Computed values

## amorphous SiO2 surface with an OH density of 4.1 nm⁻², (benzene)(1,3-cyclohexadiene)ruthenium adsorbed on a full inhibitor layer of bis(dimethylamino)dimethylsilane (bound by SiMe2(NMe2)2 + H* → SiC4H12N* + C2H7N; 2.1 per nm²), less one molecule per cell,, 1.45 nm² surface unit cell
transition-state theory on optB88-vdW//r2SCAN+rVV10 results
remark: not checked against measurements; one patch of a glass that a learned potential made; the reference layer relaxed to a lower form; the slab has a lower form; with estimated vibrations
molecular desorption activation energy from the local Arrhenius slope at 250 °C: 0.98 eV
log10 k_des (k_des in s⁻¹) for desorption of the intact molecule at 150 °C: 6.2
log10 k_des (k_des in s⁻¹) for desorption of the intact molecule at 250 °C: 8.5
log10 k_des (k_des in s⁻¹) for desorption of the intact molecule at 350 °C: 10.0

## Ru (0001), bare, RuO4 adsorbed on a full inhibitor layer of C6H6 (bound by C6H6 → C6H6*; 2.5 per nm²), less one molecule per cell,, 1.57 nm² surface unit cell
transition-state theory on rev-vdW-DF2//r2SCAN+rVV10 results
remark: not checked against measurements; with estimated vibrations
molecular desorption activation energy from the local Arrhenius slope at 250 °C: 4.20 eV
log10 k_des (k_des in s⁻¹) for desorption of the intact molecule at 150 °C: -32.3
log10 k_des (k_des in s⁻¹) for desorption of the intact molecule at 250 °C: -22.7
log10 k_des (k_des in s⁻¹) for desorption of the intact molecule at 350 °C: -16.3

## W (110), bare, bis(ethylcyclopentadienyl)ruthenium adsorbed on a full inhibitor layer of acetylacetone (enol) (bound by Hacac → C5H7O2* + ½ H2; 2.7 per nm²), less one molecule per cell,, 1.48 nm² surface unit cell
transition-state theory on r2SCAN+rVV10 results
remark: not checked against measurements; with estimated vibrations
molecular desorption activation energy from the local Arrhenius slope at 250 °C: 1.83 eV
log10(ν_des / s⁻¹) for desorption of the intact molecule at 250 °C: 18.7
log10 k_des (k_des in s⁻¹) for desorption of the intact molecule at 150 °C: -3.1
log10 k_des (k_des in s⁻¹) for desorption of the intact molecule at 250 °C: 1.1
log10 k_des (k_des in s⁻¹) for desorption of the intact molecule at 350 °C: 3.9

## a-Si3N4 with an areal density of 4.3 per nm² for NH2 and 4.3 per nm² for NH, MoO2Cl2 adsorbed on a full inhibitor layer of benzoic acid (bound by PhCOOH + NH2* → C7H5O2* + NH3; 4.3 per nm²), less one molecule per cell,, 1.16 nm² surface unit cell
transition-state theory on HSE06-D3(BJ)//r2SCAN+rVV10 results
remark: not checked against measurements; one patch of a glass that a learned potential made; the slab has a lower form; with estimated vibrations
molecular desorption activation energy from the local Arrhenius slope at 400 °C: 0.61 eV
log10 k_des (k_des in s⁻¹) for desorption of the intact molecule at 250 °C: 10.5
log10 k_des (k_des in s⁻¹) for desorption of the intact molecule at 400 °C: 11.9
log10 k_des (k_des in s⁻¹) for desorption of the intact molecule at 550 °C: 12.7

## Mo (110), bare, bis(acetylacetonato)dioxomolybdenum adsorbed on a full inhibitor layer of bis(dimethylamino)dimethylsilane (bound by SiMe2(NMe2)2 → SiC6H17N2* + ½ H2; 2.0 per nm²), less one molecule per cell,, 1.54 nm² surface unit cell
transition-state theory on r2SCAN+rVV10 results
remark: not checked against measurements; with estimated vibrations
molecular desorption activation energy from the local Arrhenius slope at 250 °C: 5.85 eV
log10(ν_des / s⁻¹) for desorption of the intact molecule at 250 °C: 22.2
log10 k_des (k_des in s⁻¹) for desorption of the intact molecule at 150 °C: -47.4
log10 k_des (k_des in s⁻¹) for desorption of the intact molecule at 250 °C: -34.1
log10 k_des (k_des in s⁻¹) for desorption of the intact molecule at 350 °C: -25.1